DFT results

At the PBEsol on HSE06 geometries level, an N dangling bond (backed by two Si and one Al) with Se in place of the N (charge 0; 1.4 Å into the amorphous Si3N4 from the interface at the metal face (0001) of Al0.25Ga0.75N; nearest its centre are Se at 0.0 Å, Si at 2.3 Å and Si at 2.3 Å) in a stack of Al0.25Ga0.75N with Si3N4 films on its polar faces (remark: atoms' shifts narrowly missed their lab check; one small model of the interface) shows a mean initial-state Si 2p core-electron binding energy shift (ΔCEBE) induced by the defect on 2 atoms lying 2.3 Å from its centre of -0.11 eV, an initial-state contribution to the defect-induced Al 2p binding-energy shift of an atom 2.4 Å from the defect's center of -0.24 eV, a mean initial-state N 1s core-electron binding energy shift (ΔCEBE) induced by the defect on 2 atoms lying 2.9 Å from its centre of -0.14 eV, an initial-state contribution to the defect-induced N 1s binding-energy shift of an atom 3.0 Å from the defect's center of 0.07 eV, an initial-state N 1s BE shift due to the defect for the atom with the lower of 2 distinct values 3.1 Å from its center of -0.06 eV and an initial-state N 1s core-electron binding energy shift (ΔCEBE) induced by the defect on one atom lying 3.1 Å from its centre, the higher in value of 2 classes at that radius of 0.09 eV.
According to hybrid DFT (HSE06), Ga on As's site next to Si on As's site in zinc-blende GaAs (F-43m) (charge +1, spin 1, about Cs symmetry, nucleus: As with 4 Ga at 2.43 to 2.47 Å, 4.11 Å from the atom with the most spin, mean of 2 alike) (remark: the ground state is unsure; the isotropic part lacks core polarization; in a test radical the isotropic part was over 25% off the all-electron value) has an isotropic hyperfine coupling to arsenic-75 of 9.48 MHz and a ⁷⁵As dipolar hyperfine coupling A_dip (A∥ = A_iso + 2A_dip) of 9.81 MHz.
According to r2SCAN+rVV10, antipolar orthorhombic (Pbca) ZrO2 with Ga on 6.25% of the cation sites and compensating vacancies on 1.56% of the O sites (clamped to the polar phase's (001) plane at -3% biaxial strain, in its own lowest orientation, one quasi-random Zr30Ga2O63 cell) has a mean Bader charge on Ga atoms of 2.00 e, a mean Bader charge on Zr atoms of 2.68 e and a mean Bader charge on O atoms of -1.34 e.
According to DFT (r2SCAN), Mo substituting for Si at the coincidence interface of tetragonal MoSi2(110) with O-terminated α-quartz SiO2(0001) (one antisite atom per 1.59 nm², matched at 9:7 surface cells, rotated by 19°, SiO2 strained by 4.4% and 4%) (remark: this method missed its lab check; an idealized interface, with no sites tried inside the SiO2; the partner has distorted; the fracture surfaces are metastable; the conductor would break within itself first; the bare oxygen-rich face may have a lower form) has a work-of-separation change per antisite atom, Rice–Wang, MoSi2 fracture surface (embrittling if negative) of -0.32 eV and a change in work of separation normalized by interface area, antisite atom on the MoSi2 fracture surface of -0.03 J/m2.
According to r2SCAN ΔSCF on r2SCAN+rVV10 geometries, a Zn atom (in CH3Zn; bonded to C, and to 2 O of the surface) of the adsorbed product of the step O-H* + ZnMe2 → O-ZnMe* + CH4 on hydroxylated wurtzite ZnO(0001) surface with 5.6 OH per nm² in bridge sites (surface coverage 0.92 nm⁻²) (remark: not checked against measurements; the slab has an unscreened polarization field; the product may have lower forms) has a core-level Zn 2p3/2 binding-energy shift (relative to Zn bonded to 2 C in gaseous ZnMe2) of -3.83 eV, an initial-state part of the Zn 2p3/2 shift (relative to Zn bonded to 2 C in gaseous ZnMe2) of -2.52 eV and a final-state (screening) part of the Zn 2p3/2 shift (relative to Zn bonded to 2 C in gaseous ZnMe2) of -1.31 eV.
According to LAK ΔSCF on r2SCAN geometries, a Zn atom (neighbours O at 1.86, 1.95, 1.96 and 2.25 Å; nearest metal Ga at 2.75 Å) in amorphous 1:3:6 indium-gallium-zinc oxide (non-defective cell, melt-quench realization 8) (remark: not checked against measurements; a learned potential made the glass) has a ΔE_B(Zn 2p) with respect to the pristine-film Zn average of -0.22 eV.
According to rev-vdW-DF2, the reaction Rh(Me-amd)(CO)2* + O* → Rh(CO)2* + CH3NC(CH3)(O)NCH3* on Rh(111) precovered with 10.2 O per nm² (1.57 nm² cell, Me-amd: N,N'-dimethylacetamidinate) (remark: this method missed its lab check on clean surfaces' barriers; the barrier may be too high, as the path starts above the reactants' lowest state; DFT didn't follow the whole path; the clean surface's cell may differ in width; the clean surface's value is doubtful) has a ΔE_a,app (covered − clean), with gas-phase reference states of 5.49 eV.
According to r2SCAN+rVV10, the reaction O-ZnMe* + NH3 → O-Zn(NH2)* + CH4 (co-reactant's ligand exchange; following O-H* + ZnMe2 → O-ZnMe* + CH4; the grafted Zn is bonded to one O of the surface) on α-cristobalite SiO2(101) slab with 4.9 single Si–OH groups per square nanometer of surface (computational cell spanning 1.63 nm^2) has a product bond length r(Zn–N) for the newly formed bond of 1.83 Å and a product bond length r(H–O) for the newly formed bond of 0.97 Å.
At the rev-vdW-DF2 level, the reaction Cu(iPr-amd)* → Cu* + iPr-amd* on Al/Cu-terminated η2-CuAl(001) (axes b < c < a) (iPr-amd: N,N'-diisopropylacetamidinate) (remark: this method missed its lab check) shows an intrinsic activation energy of the surface step, from the adsorbed reactant of 0.81 eV and an E_TS − E(gas-phase reactant) of -3.48 eV.
According to hybrid DFT (HSE06), the O vacancy adjacent to an Y-on-Zr substitution in HZO (Pc) (polar orthorhombic phase, Hf and Zr in alternate (001) planes, charge +2, spin 1/2, on the O site with 1 Hf and 2 Zr at a mean 2.11 Å, about C1 symmetry, nucleus: O with 2 Hf at 2.03 to 2.19 Å and 1 Zr at 2.15 Å, 4.97 Å from the atom with the most spin) has a net p-electron spin within the atom's projector augmented-wave sphere of 0.018 electrons.
According to LC-ωPBE-D3(BJ)/SMD//B3LYP-D4, Si(OH)3–Ge(GeH3)3 + H2O (aqueous Si–Ge cleavage, SiGe cluster model) (extra explicit H2O: 3, medium: pure water, mechanism: associative) (remark: this method missed its lab check; the change with temperature is unreliable; ωB97M-V's barriers for Ge and SiGe are far above those from measured etch rates) has a base-10 logarithm of the per-bond Eyring rate (s⁻¹) in neat water at 80 °C of -1.2 and a base-10 logarithm of the per-bond Eyring rate (s⁻¹) in neat water at 160 °C of -0.3.
According to RPBE on r2SCAN geometries, substitutional palladium on an titanium site in a-Ti38B25N37 (site average) (remark: not checked against measurements; a learned potential made the glass; sites were chosen for an easy hop of the host's atom) has a barrier to jump into a neighbouring Ti vacancy of 0.64 eV.
At the HSE06 on r2SCAN geometries level, an O atom (bonded to 1 Ga and 2 Zn; 3.57 Å from the defect) at an O vacancy (charge +2; the missing O was bonded to 1 Ga and 2 Zn; nearest metals Zn at 1.8 Å, Zn at 1.8 Å, Ga at 2.9 Å, Zn at 3.1 Å and Zn at 3.5 Å) in amorphous Ga-Zn mixed oxide with a molar Ga-to-Zn ratio of 1:5 (remark: such values missed their lab check; a learned potential made the glass) shows a NQCC C_Q for ¹⁷O of 4.85 MHz.
According to ωB97M-V//ωB97X-D3(BJ), the gas-phase protolysis SiCl4 + PH3 → PH2SiCl3 + HCl has a ΔH_rxn at 298 K of 67.0 kJ mol⁻¹, a ΔG_rxn (100 °C, 1 bar) of 60.7 kJ mol⁻¹, a ΔG_rxn (200 °C, 1 bar) of 58.9 kJ mol⁻¹, a ΔG_rxn (300 °C, 1 bar) of 56.9 kJ mol⁻¹ and a ΔG_rxn (400 °C, 1 bar) of 54.9 kJ mol⁻¹.
At the HISS level, an O vacancy with added N near the interface of amorphous HfO2 on amorphous InGaZn4O7 (0.2 Å into the amorphous HfO2 from interface 1) (remark: one site in one model; one charge is only metastable; includes a wider rearrangement of the stack; the same calculation in HSE06 missed its lab check) shows a +1/0 trap level above the valence band edge of amorphous InGaZn4O7 of 3.79 eV.
According to LAK on r2SCAN geometries, an O atom (bonded to 2 In and 1 Ga; 2.98 Å from the defect) at an O vacancy holding two H (charge +2; as one H on metal and a hydroxyl; the missing O was bonded to 1 In, 1 Ga and 1 Zn; nearest metals Ga at 2.0 Å, In at 2.2 Å, Zn at 2.2 Å, Ga at 3.2 Å and Ga at 3.8 Å) in amorphous In-Ga-Zn oxide (In:Ga:Zn = 1:4:1) (remark: such values missed their lab check; a learned potential made the glass) has a NQCC C_Q for ¹⁷O of 6.08 MHz.
At the r2SCAN with HSE06 band edges level, a Ba-on-Nb substitution in ferroelectric lithium niobate (R3c) (chemical potentials referenced to the elemental phases) (remark: not converged with the cell's size; not checked against measurements) shows a ΔH_f (E_F = E_VBM + E_g/2) of 6.65 eV and a thermodynamically stable charge state at E_F = E_VBM + E_g/2 of -3 e.
According to PBEsol on rescaled r2SCAN geometries, an additional Cl atom in a-Ru70Ta30 (averaged over cells, excluding ZPE) (remark: not checked against measurements; a most stable site has a host atom moved to another place, and a lower one may have been missed; an unconverged hop may be higher; for H in metallic glasses such barriers are mostly above the measured ones; a learned potential made the glass) has an E_a,diff of 1.88 eV.
According to ωB97M-V//ωB97X-D3(BJ), gaseous Co(iPr-amd)2⁺ (cation of: bis(N,N'-diisopropylacetamidinato)cobalt) has a lowest-energy spin multiplicity of 3.
According to DFT (r2SCAN), interstitial K in Al7BN8 (Cm) (ordered phase of the alloy) has a distance between K and its nearest neighbor N in the +1 charge state of 2.29 Å.
At the hybrid DFT (HSE06) level, C on B's site next to a vacancy of B in h-BN (P63/mmc) (at the measured lattice, charge 0, spin 1, about Cs symmetry, nucleus: N with 2 B at 1.39 to 1.41 Å, 2.73 Å from the atom with the most spin) (remark: not fully relaxed) shows a ¹⁴N isotropic hyperfine coupling constant of 51.0 MHz, a ¹⁴N anisotropic hyperfine constant b (A∥ = a + 2b) of 18.4 MHz, a C_Q(¹⁴N) of 3.48 MHz, an EFG asymmetry parameter η of 0.19, an integrated spin magnetization in the atom's Voronoi volume of 0.749 electrons and a s-orbital spin population in the atom's PAW sphere of 0.045 electrons.
At the RPBE//rev-vdW-DF2 level, CH2CCH* dissociation to CH2C* + CH* on Ni2Al3(10-11)-Al (remark: not checked against measurements) shows an energy of reaction with all species adsorbed separately of -0.77 eV.
At the rev-vdW-DF2 level, the reaction AlCl2* → AlCl* + Cl* on Al/Ru-terminated RuAl(110) shows a d_TS(Al-Cl), breaking bond of 2.61 Å, a ν_imag of the transition state (magnitude, slab frozen) of 66 cm-1, a net Bader charge of the adsorbate at the transition state of 0.32 e and a ZPE(TS) − ZPE(reactant state) of -0.01 eV.
At the r2SCAN on r2SCAN+rVV10 geometries level, a surface O atom (bonded to O and 3 Hf; 2.5 Å below the adsorbate-free surface's top heavy atom; one of 2 alike) beside reacted XeF2 (split into Xe (with no bond to the surface) and 2 × F (on Hf)) on (-111) face of monoclinic-phase HfO2 hydroxylated to 2.3 terminal and 2.3 bridging OH nm⁻² with 2.3 coadsorbed H2O nm⁻² (surface coverage 0.76 nm⁻²) (remark: other products may be lower) shows an initial-state Bader charge of O (no core hole) of -0.69 e and a peak-to-peak variation of the initial-state oxygen 1s shift among like atoms of 0.28 eV.